{"compound": "CaIrRh", "space_group": "Imma", "system": "spin-orbit: if heavy", "method": "the Boltzmann equation for a metal (r2SCAN, scaled by Ziman's formula, with PBEsol's spin-orbit correction)", "Ziman resistivity ρe-ph at T = 77 K (r²SCAN plus SOC correction, if any) [μΩ cm]": 18.84}
{"compound": "LuTe3", "space_group": "Cmcm", "system": "spin-orbit: if heavy", "method": "the Boltzmann equation for a metal (r2SCAN, scaled by Ziman's formula, with PBEsol's spin-orbit correction)", "Ziman resistivity ρe-ph at T = 77 K (r²SCAN plus SOC correction, if any) [μΩ cm]": 5.91}
{"compound": "C2TiW", "space_group": "P6_3/mmc", "system": "spin-orbit: if heavy", "method": "the Boltzmann equation for a metal (r2SCAN, scaled by Ziman's formula, with PBEsol's spin-orbit correction)", "Ziman resistivity ρe-ph at T = 77 K (r²SCAN plus SOC correction, if any) [μΩ cm]": 2.33}
{"compound": "RbSb2Zn2", "space_group": "I4/mmm", "system": "spin-orbit: if heavy", "method": "the Boltzmann equation for a metal (r2SCAN, scaled by Ziman's formula, with PBEsol's spin-orbit correction)", "Ziman resistivity ρe-ph at T = 77 K (r²SCAN plus SOC correction, if any) [μΩ cm]": 7.70}
{"compound": "AcMg2Cd4", "space_group": "I4/mmm", "method": "the Boltzmann equation for a metal (r2SCAN, scaled by Ziman's formula, with PBEsol's spin-orbit correction)", "Ziman resistivity ρe-ph at T = 77 K (r²SCAN plus SOC correction, if any) [μΩ cm]": 5.51}
{"compound": "AsLu4Se2Si", "space_group": "P2/m", "system": "spin-orbit: if heavy", "method": "the Boltzmann equation for a metal (r2SCAN, scaled by Ziman's formula, with PBEsol's spin-orbit correction)", "Ziman resistivity ρe-ph at T = 77 K (r²SCAN plus SOC correction, if any) [μΩ cm]": 2.97}
{"compound": "Ni2PdSn4", "space_group": "C2/m", "system": "spin-orbit: if heavy", "method": "the Boltzmann equation for a metal (r2SCAN, scaled by Ziman's formula, with PBEsol's spin-orbit correction)", "Ziman resistivity ρe-ph at T = 77 K (r²SCAN plus SOC correction, if any) [μΩ cm]": 2.69}
{"compound": "antiperovskite Ca3NTl", "system": "spin-orbit: if heavy", "method": "the Boltzmann equation for a metal (r2SCAN, scaled by Ziman's formula, with PBEsol's spin-orbit correction)", "Ziman resistivity ρe-ph at T = 77 K (r²SCAN plus SOC correction, if any) [μΩ cm]": 9.04}
{"compound": "As2HfSc", "space_group": "P4/mmm", "system": "spin-orbit: if heavy", "method": "the Boltzmann equation for a metal (r2SCAN, scaled by Ziman's formula, with PBEsol's spin-orbit correction)", "Ziman resistivity ρe-ph at T = 77 K (r²SCAN plus SOC correction, if any) [μΩ cm]": 3.74}
{"compound": "GaHf3N", "space_group": "Cmcm", "system": "spin-orbit: if heavy", "method": "the Boltzmann equation for a metal (r2SCAN, scaled by Ziman's formula, with PBEsol's spin-orbit correction)", "Ziman resistivity ρe-ph at T = 77 K (r²SCAN plus SOC correction, if any) [μΩ cm]": 5.23}
{"compound": "B7Hf4Si", "space_group": "P-6m2", "system": "spin-orbit: if heavy", "method": "the Boltzmann equation for a metal (r2SCAN, scaled by Ziman's formula, with PBEsol's spin-orbit correction)", "Ziman resistivity ρe-ph at T = 77 K (r²SCAN plus SOC correction, if any) [μΩ cm]": 0.74}
{"compound": "tetragonal Si3Ta5", "system": "spin-orbit: if heavy", "method": "the Boltzmann equation for a metal (r2SCAN, scaled by Ziman's formula, with PBEsol's spin-orbit correction)", "Ziman resistivity ρe-ph at T = 77 K (r²SCAN plus SOC correction, if any) [μΩ cm]": 4.73}
{"compound": "N2WZr2", "space_group": "I4/mmm", "system": "spin-orbit: if heavy", "method": "the Boltzmann equation for a metal (r2SCAN, scaled by Ziman's formula, with PBEsol's spin-orbit correction)", "Ziman resistivity ρe-ph at T = 77 K (r²SCAN plus SOC correction, if any) [μΩ cm]": 1.95}
{"compound": "Ga5Rh5Sb", "space_group": "P3m1", "system": "spin-orbit: if heavy", "method": "the Boltzmann equation for a metal (r2SCAN, scaled by Ziman's formula, with PBEsol's spin-orbit correction)", "Ziman resistivity ρe-ph at T = 77 K (r²SCAN plus SOC correction, if any) [μΩ cm]": 4.61}
{"compound": "BiLu3Sb2", "space_group": "P-3m1", "system": "spin-orbit: if heavy", "method": "the Boltzmann equation for a metal (r2SCAN, scaled by Ziman's formula, with PBEsol's spin-orbit correction)", "Ziman resistivity ρe-ph at T = 77 K (r²SCAN plus SOC correction, if any) [μΩ cm]": 5.16}
{"compound": "HfAs", "space_group": "R3m", "system": "spin-orbit: if heavy", "method": "the Boltzmann equation for a metal (r2SCAN, scaled by Ziman's formula, with PBEsol's spin-orbit correction)", "Ziman resistivity ρe-ph at T = 77 K (r²SCAN plus SOC correction, if any) [μΩ cm]": 9.54}
{"compound": "In3SbSe2", "space_group": "I4/mmm", "method": "the Boltzmann equation for a metal (r2SCAN, scaled by Ziman's formula, with PBEsol's spin-orbit correction)", "Ziman resistivity ρe-ph at T = 77 K (r²SCAN plus SOC correction, if any) [μΩ cm]": 6.99}
{"compound": "Au3NiY4", "space_group": "Pmm2", "method": "the Boltzmann equation for a metal (r2SCAN, scaled by Ziman's formula, with PBEsol's spin-orbit correction)", "Ziman resistivity ρe-ph at T = 77 K (r²SCAN plus SOC correction, if any) [μΩ cm]": 6.16}
{"compound": "YBiTe", "space_group": "P4/nmm", "system": "spin-orbit: if heavy", "method": "the Boltzmann equation for a metal (r2SCAN, scaled by Ziman's formula, with PBEsol's spin-orbit correction)", "Ziman resistivity ρe-ph at T = 77 K (r²SCAN plus SOC correction, if any) [μΩ cm]": 9.12}
{"compound": "As3BCa2Th3", "space_group": "P6_3/mcm", "system": "spin-orbit: if heavy", "method": "the Boltzmann equation for a metal (r2SCAN, scaled by Ziman's formula, with PBEsol's spin-orbit correction)", "Ziman resistivity ρe-ph at T = 77 K (r²SCAN plus SOC correction, if any) [μΩ cm]": 29.47}
{"compound": "AlCaIr", "space_group": "Pnma", "system": "spin-orbit: if heavy", "method": "the Boltzmann equation for a metal (r2SCAN, scaled by Ziman's formula, with PBEsol's spin-orbit correction)", "Ziman resistivity ρe-ph at T = 77 K (r²SCAN plus SOC correction, if any) [μΩ cm]": 4.97}
{"compound": "AcAl2Mg2", "space_group": "I4/mmm", "system": "spin-orbit: if heavy", "method": "the Boltzmann equation for a metal (r2SCAN, scaled by Ziman's formula, with PBEsol's spin-orbit correction)", "Ziman resistivity ρe-ph at T = 77 K (r²SCAN plus SOC correction, if any) [μΩ cm]": 2.69}
{"compound": "AgHgPd2", "space_group": "P4/mmm", "method": "the Boltzmann equation for a metal (r2SCAN, scaled by Ziman's formula, with PBEsol's spin-orbit correction)", "Ziman resistivity ρe-ph at T = 77 K (r²SCAN plus SOC correction, if any) [μΩ cm]": 0.65}
{"compound": "H6LuTh2", "space_group": "I4/mmm", "system": "spin-orbit: if heavy", "method": "the Boltzmann equation for a metal (r2SCAN, scaled by Ziman's formula, with PBEsol's spin-orbit correction)", "Ziman resistivity ρe-ph at T = 77 K (r²SCAN plus SOC correction, if any) [μΩ cm]": 2.35}